Calculated properties

| formula | case | method | remark | transition level above valence band of ZnO (+2/+1) [eV] | transition level above valence band of ZnO (+2/0) [eV] |
|---|---|---|---|---|---|
| oxygen vacancy (V_O) close to the interface of ZnO(11-20) with amorphous Al2O3 | interface 2, depth 5.3 Å into a-Al2O3, 3 aluminum neighbors | TASK | one site in one model; one charge is only metastable; a nearby site is lower; a lower state of another sort isn't counted; not converged with the cell's size; a lower structure may be missing; the same calculation in HSE06 missed its lab check | 4.19 | 3.07 |